First-principles data

the gas-phase dissociative electron attachment e⁻ + TiCpF3 → TiF3⁻ + Cp
functional: PBE0-D3(BJ)//ωB97X-D3(BJ)
remark: not checked against measurements
0 K thermochemical limit for the reaction: 2.17 eV

electron-induced dipolar dissociation of gaseous MoI5 into I⁻ and MoI4⁺
functional: B2GP-PLYP-D3(BJ)//ωB97X-D3(BJ)
remark: not checked against measurements
0 K thermochemical limit for the reaction: 5.70 eV

the gas-phase dissociative ionization e⁻ + MoCl4(OH) → MoCl4⁺ + OH + 2 e⁻
functional: ωB97M-V//ωB97X-D3(BJ)
remark: not checked against measurements
0 K thermochemical limit for the reaction: 11.36 eV

the gas-phase dissociative ionization e⁻ + GeMe3(dmae) → GeMe3⁺ + dmae + 2 e⁻, dmae: 2-dimethylaminoethoxo
functional: PBE0-D3(BJ)//ωB97X-D3(BJ)
remark: not checked against measurements
0 K thermochemical limit for the reaction: 9.99 eV

Cl-atom loss on electron ionization of gaseous RhOCl2 (products: RhOCl⁺ + Cl + 2 e⁻)
functional: CCSD(T)//ωB97X-D3(BJ)
remark: not checked against measurements; some of this molecule's thresholds have a large triples correction; a ground state's spin is unsure; spin-contaminated
0 K thermochemical limit for the reaction: 12.83 eV

gas-phase dissociative electron attachment e⁻ + GeEtCl2 → GeCl2 + C2H5⁻
functional: r2SCAN-D4//ωB97X-D3(BJ)
remark: not checked against measurements
0 K thermochemical limit for the reaction: 1.56 eV

electron-induced dipolar dissociation of gaseous NiO(OH) into O⁻ and Ni(OH)⁺
functional: PBE0-D3(BJ)//ωB97X-D3(BJ)
remark: not checked against measurements
0 K thermochemical limit for the reaction: 10.79 eV

gas-phase dissociative ionization e⁻ + Mo(iPrCp)2 → Mo(iPrCp)⁺ (rearranged) + iPrCp + 2 e⁻
functional: r2SCAN-D4//ωB97X-D3(BJ)
remark: not checked against measurements
0 K thermochemical limit for the reaction: 10.83 eV

gas-phase dissociative ionization e⁻ + Rh(NMe2) → Rh⁺ + NMe2 + 2 e⁻
functional: B2GP-PLYP-D3(BJ)//ωB97X-D3(BJ)
remark: not checked against measurements; an atom's spin-orbit lowering may be too small
0 K thermochemical limit for the reaction: 9.60 eV

gas-phase dissociative electron attachment e⁻ + RhCp(NH3) → Rh(NH3) + Cp⁻
functional: ωB97M-V//ωB97X-D3(BJ)
remark: not checked against measurements
0 K thermochemical limit for the reaction: 1.46 eV

gas-phase dissociative ionization e⁻ + OiPr → Me2CO⁺ + H + 2 e⁻, parent molecule: isopropoxyl radical
functional: PBE0-D3(BJ)//ωB97X-D3(BJ)
remark: not checked against measurements
0 K thermochemical limit for the reaction: 9.95 eV

gas-phase dissociative ionization e⁻ + MoO2Cl(OiPr) → MoOCl(OiPr) + O⁺ + 2 e⁻
functional: PBE0-D3(BJ)//ωB97X-D3(BJ)
remark: not checked against measurements
0 K thermochemical limit for the reaction: 19.97 eV

the gas-phase dissociative ionization e⁻ + P(O)H → PO + H⁺ + 2 e⁻
functional: r2SCAN-D4//ωB97X-D3(BJ)
remark: not checked against measurements
0 K thermochemical limit for the reaction: 16.30 eV

the gas-phase dissociative ionization e⁻ + AlH(NHtBu) → AlH + NHtBu⁺ (rearranged) + 2 e⁻
functional: ωB97M-V//ωB97X-D3(BJ)
remark: not checked against measurements
0 K thermochemical limit for the reaction: 7.55 eV

gas-phase dissociative electron attachment e⁻ + MoO2Me → Mo(O)Me + O⁻
functional: ωB97M-V//ωB97X-D3(BJ)
remark: not checked against measurements
0 K thermochemical limit for the reaction: 4.89 eV

gas-phase dissociative ionization e⁻ + SiF3(hfac) → SiF3⁺ + hfac + 2 e⁻, hfac: hexafluoroacetylacetonato
functional: ωB97M-V//ωB97X-D3(BJ)
remark: not checked against measurements
0 K thermochemical limit for the reaction: 13.72 eV

gas-phase dissociative electron attachment e⁻ + SiF2(NEt2) → SiF(NEt2) + F⁻
functional: B2GP-PLYP-D3(BJ)//ωB97X-D3(BJ)
remark: not checked against measurements
0 K thermochemical limit for the reaction: 1.14 eV

gas-phase dissociative ionization e⁻ + SnMe3(NEt2) → SnMe3 + NEt2⁺ (rearranged) + 2 e⁻
functional: r2SCAN-D4//ωB97X-D3(BJ)
remark: not checked against measurements
0 K thermochemical limit for the reaction: 7.65 eV

the gas-phase dissociative ionization e⁻ + MgH(vinyl) → MgH + C2H3⁺ + 2 e⁻
functional: B2GP-PLYP-D3(BJ)//ωB97X-D3(BJ)
remark: not checked against measurements
0 K thermochemical limit for the reaction: 11.63 eV

the gas-phase ion-pair formation e⁻ + Al(O)Me → AlMe⁺ + O⁻ + e⁻
functional: B2GP-PLYP-D3(BJ)//ωB97X-D3(BJ)
remark: not checked against measurements
0 K thermochemical limit for the reaction: 11.58 eV

EI fragmentation AlF2(NH2) + e⁻ → [NH2]⁺ + AlF2 + 2e⁻ (gas phase)
functional: B2GP-PLYP-D3(BJ)//ωB97X-D3(BJ)
remark: not checked against measurements
0 K thermochemical limit for the reaction: 15.65 eV

gas-phase dissociative ionization e⁻ + RuCp(SiH3)(CO) → Ru(SiH3)(CO)⁺ (rearranged) + Cp + 2 e⁻
functional: r2SCAN-D4//ωB97X-D3(BJ)
remark: not checked against measurements
0 K thermochemical limit for the reaction: 11.26 eV

gas-phase dissociative electron attachment e⁻ + Ta(NEt)F3 → Ta(NEt)F2⁻ + F
functional: B2GP-PLYP-D3(BJ)//ωB97X-D3(BJ)
remark: not checked against measurements
0 K thermochemical limit for the reaction: 5.13 eV

the gas-phase dissociative ionization e⁻ + GeMe3(OCH2CF3) → GeMe3⁺ + OCH2CF3 + 2 e⁻
functional: PBE0-D3(BJ)//ωB97X-D3(BJ)
remark: not checked against measurements
0 K thermochemical limit for the reaction: 10.23 eV